Computed values

the Ga$_2$N$_3$Sc (010) surface [Cmc2$_1$] (8.6 Å thick film) was studied in HSE, where its theoretical bandgap energy equals 3.0 eV. Within PBEsol+SOC, the CoFe$_6$ (001) surface [I4/mmm] (9.8 Å thick film) is found to have a work function φ of 4.0 eV.